Calculated properties

OH-terminated amorphous SiO$_{2}$ (4.1 OH nm⁻²), reaction O-H* + Ta(NtBu)(NMe2)3 → O-Ta(NtBu)(NMe2)2* + HNMe2 (Ta(NtBu)(NMe2)3 = (tert-butylimido)tris(dimethylamido)tantalum) at a full inhibitor layer of (dimethylamino)trimethylsilane (bound by SiMe3(NMe2) + H* → SiC3H9* + C2H7N; 2.8 per nm²), supercell area 1.45 nm², p$_{gas}$ = 10 Pa by transition-state theory on HSE06-D3(BJ)//r2SCAN+rVV10 (remark: not checked against measurements; from a constrained structure, not a true saddle; one patch of a glass that a learned potential made; the slab has a lower form; with estimated vibrations) → log10 of the net rate per site in s⁻¹ at 150 °C, ignoring competing reactions -22.7, log10 of the net rate per site in s⁻¹ at 250 °C, ignoring competing reactions -19.2, log10 of the net rate per site in s⁻¹ at 350 °C, ignoring competing reactions -16.8
Si(110), with one H on each top Si atom, reaction Si-H* + Hf(MeCp)2Me(OMe) → Si-Hf(MeCp)2(OMe)* + CH4 (Hf(MeCp)2Me(OMe) = methoxo(methyl)bis(methylcyclopentadienyl)hafnium), 1.25 nm² cell by r2SCAN+rVV10 (remark: not checked against measurements) → reaction energy before product desorption, relative to the separated reactants -0.55 eV, overall reaction energy, separated reactants to separated products -0.38 eV, reaction energy from the separated reactants to the separated products, with the surface annealed -0.63 eV, E$_{des}$ of the gaseous product 0.17 eV
wurtzite-type CoO(0001) surface with a bridging OH coverage of 5.7 nm⁻² (model of the native oxide of Co), reaction OH* + EtOH → OEt* + H2O (EtOH = ethanol), supercell area 1.40 nm², p$_{gas}$ = 10 Pa by transition-state theory on HSE06-D3(BJ)//r2SCAN+rVV10 (remark: r2SCAN+rVV10 missed its lab check on sticking probabilities; an upper limit; no saddle was found) → log10 of the reaction probability at 250 °C 0.0
bare TiN(100), reaction RuO4 → RuO3* + O* at a full inhibitor layer of hexanethiol (bound by HexSH → C6H13S* + ½ H2; 5.6 per nm²), 1.78 nm² cell by rev-vdW-DF2//r2SCAN+rVV10 (remark: not checked against measurements; other bonds change too; the inhibitors move aside, over an unknown barrier) → reaction energy before product desorption, relative to the separated reactants -2.76 eV
Co(0001) (clean surface), reaction MoCl5 → MoCl4* + Cl* at a full inhibitor layer of butanethiol (bound by BuSH → C4H9S* + ½ H2; 6.1 per nm²), 1.47 nm² periodic slab model by rev-vdW-DF2//r2SCAN+rVV10 (remark: not checked against measurements; a surface atom is drawn up, over an unknown barrier; from a constrained structure, not a true saddle) → energy of the transition state with respect to the separated reactants 2.34 eV
amorphous MoO3 with 4.1 OH per nm² (a model of molybdenum's native oxide), carrying the product of Ru(chd)(CO)3 → Ru(chd)(CO)2* + CO, reaction Ru(chd)(CO)2* + H2 → RuH(CO)2(chd·H)*, supercell area 1.46 nm², p$_{gas}$ = 10 Pa by transition-state theory on HSE06-D3(BJ)//r2SCAN+rVV10 (remark: not checked against measurements; its electronic state is in doubt; one patch of a glass that a learned potential made; the precursor's own reaction is doubtful; with estimated vibrations) → log10 of the rate constant from the adsorbed state in s⁻¹ at 250 °C 8.1
W(110) (clean surface), reaction [C4H9S]* + HfCp2Me2 → Me* + [C4H9S]Hf(C5H5)2Me (HfCp2Me2 = bis(cyclopentadienyl)dimethylhafnium) at a full inhibitor layer of butanethiol (bound by BuSH → C4H9S* + ½ H2; 6.1 per nm²), less one molecule per cell,, 1.48 nm² periodic slab model by optB88-vdW//r2SCAN+rVV10 (remark: not checked against measurements; from a constrained structure, not a true saddle; the reference layer relaxed to a lower form) → energy of the transition state with respect to the separated reactants 4.41 eV, E$_{a}$ from the adsorbed state 5.19 eV
OH-terminated amorphous HfO$_{2}$ (6.7 OH nm⁻²), reaction CoCp(CO)2 → Co(C5H5)(CO)* + CO (CoCp(CO)2 = dicarbonyl(cyclopentadienyl)cobalt), supercell area 1.19 nm², p$_{gas}$ = 10 Pa by transition-state theory on optB88-vdW//r2SCAN+rVV10 (remark: not checked against measurements; one patch of a glass that a learned potential made; other bonds change too) → Arrhenius activation energy for product desorption into the gas phase at 250 °C 0.20 eV, log10 of the desorption rate constant of the gaseous product in s⁻¹ at 250 °C 12.7
bare Cu(111), reaction AlHMe2 → AlMe2* + H* (AlHMe2 = hydridodimethylaluminium) at a full inhibitor layer of butanethiol (bound by BuSH → C4H9S* + ½ H2; 6.1 per nm²), less one molecule per cell,, 1.48 nm² cell, gas at 10 Pa by transition-state theory on r2SCAN+rVV10 (remark: not checked against measurements; with estimated vibrations) → Arrhenius activation energy of the surface reaction starting from the adsorbed state at 250 °C 0.32 eV, log10 of the pre-exponential factor for the reaction from the adsorbed state in s⁻¹ at 250 °C 13.2, log10 of the rate constant from the adsorbed state in s⁻¹ at 250 °C 10.1, log10(k$_{rev}$/s⁻¹) at 250 °C 9.5, log10 of the reaction probability at 250 °C 0.0
a-WO$_{3}$ surface (4.1 OH nm⁻²) representing the native oxide of tungsten, reaction C5H13O2Si* + H* → C3H8 + C2H6O2Si* at a full inhibitor layer of trimethoxy(propyl)silane (bound by Si(nPr)(OMe)3 + H* → SiC5H13O2* + CH4O; 2.0 per nm²), 1.46 nm² periodic slab model by rev-vdW-DF2//r2SCAN+rVV10 (remark: r2SCAN+rVV10 missed its lab check on layers' densities and losses; a structure isn't fully relaxed; one patch of a glass that a learned potential made) → reaction energy with products at infinite separation 1.69 eV, E$_{des}$ of the gaseous product 0.08 eV
Mo(110) (clean surface), reaction Hf(MeCp)2Me2 → Hf(MeCp)2Me* + Me* (Hf(MeCp)2Me2 = dimethylbis(methylcyclopentadienyl)hafnium), 1.12 nm² periodic slab model by rev-vdW-DF2//r2SCAN+rVV10 (remark: not checked against measurements) → reaction energy before product desorption, relative to the separated reactants -2.39 eV
hydroxylated wurtzite ZnO(0001), with 5.6 bridging OH per nm², reaction O-H* + RuCp2 → O-Ru(C5H5)* + CpH (RuCp2 = bis(cyclopentadienyl)ruthenium), 1.08 nm² cell by r2SCAN+rVV10 (remark: this method missed its lab check on barriers; the polar slab has an unscreened field) → E$_{a}$ from the adsorbed state 1.81 eV, energy of the transition state with respect to the separated reactants 1.00 eV
bare cubic-phase TaN(100) with a distortion, inhibitor layer of acetic acid (bound by AcOH → C2H3O2* + ½ H2), 1.54 nm² periodic slab model by r2SCAN+rVV10 (remark: this method missed its lab check on layers' densities and losses; its electronic state is in doubt; r2SCAN+rVV10's magnetism here may be an artefact) → differential adsorption reaction energy per molecule, 0 → 0.6 molecules/nm² (negative = exothermic) -3.33 eV
fully H-covered 4H-SiC(0001) with one adatom on each top Si site, (1-ethyl-1,4-cyclohexadiene)(ethylbenzene)ruthenium adsorbed, 0.98 nm² periodic slab model by r2SCAN+rVV10 (remark: not checked against measurements; crowded by its periodic images; on the hexagonally stacked one of this polytype's two terraces) → molecular adsorption energy, E(surface + molecule) − E(surface) − E(molecule) -0.72 eV
amorphous Al2O3 with 7.2 OH per nm², reaction MoCl5 → MoCl4* + Cl* at a full inhibitor layer of (dimethylamino)dimethyl(3,3,3-trifluoropropyl)silane (bound by SiMe2(C2H4CF3)(NMe2) + H* → SiC5H10F3* + C2H7N; 1.8 per nm²), 1.11 nm² cell, gas at 10 Pa by transition-state theory on rev-vdW-DF2//r2SCAN+rVV10 (remark: not checked against measurements; a product has no bond to the surface, and might desorb; a surface atom is drawn up, over an unknown barrier; an unconfirmed saddle; one patch of a glass that a learned potential made; other bonds change too; the slab has a lower form; with estimated vibrations) → log10(k$_{rev}$/s⁻¹) at 400 °C 0.0
Ru(0001) (clean surface), reaction Hf(NMe2)4 → C8H23HfN4* + H* (by C-H scission; Hf(NMe2)4 = tetrakis(dimethylamido)hafnium) at a full inhibitor layer of butyl(dimethylamino)dimethylsilane (bound by SiMe2(nBu)(NMe2) → SiC8H20N* + ½ H2; 1.9 per nm²), less one molecule per cell,, 1.57 nm² periodic slab model by optB88-vdW//r2SCAN+rVV10 (remark: not checked against measurements; no path to this product was searched; the inhibitors move aside, over an unknown barrier) → reaction energy before product desorption, relative to the separated reactants -2.30 eV
amorphous TiO$_{2}$ (4.1 OH per nm²) that has undergone O-H* + MoOCl$_{4}$ → O-MoOCl$_{3}$* + HCl, H2 adsorbed, supercell area 1.46 nm², p$_{gas}$ = 10 Pa by transition-state theory on r2SCAN+rVV10 (remark: not checked against measurements; one patch of a glass that a learned potential made) → log10(θ) at adsorption-desorption equilibrium for the intact molecule, 250 °C, reactions ignored -7.5
bare Ge(100), with buckled dimers (p(2×2)), Si2H6 adsorbed, 1.28 nm² cell, gas at 10 Pa by transition-state theory on rev-vdW-DF2//r2SCAN+rVV10 (remark: this method missed its lab check on desorption) → log10(θ) at adsorption-desorption equilibrium for the intact molecule, 250 °C, reactions ignored -7.4
amorphous Si3N4 with 4.3 NH2 and 4.3 NH per nm², carrying the product of N-H* + CoCp2 → N-Co(C5H5)* + CpH, reaction Co(C5H5)* + H2 → CoH* + CpH, 1.16 nm² periodic slab model by r2SCAN+rVV10 (remark: not checked against measurements; a bond of the adsorbed molecule is much longer than in the gas; includes a rearrangement of the surface; its edge-sharing tetrahedra may be unusually reactive; one patch of a glass that a learned potential made; the precursor's own reaction is doubtful; the reference surface relaxed to a lower form; the slab has a lower form) → E$_{a}$ from the adsorbed state 0.71 eV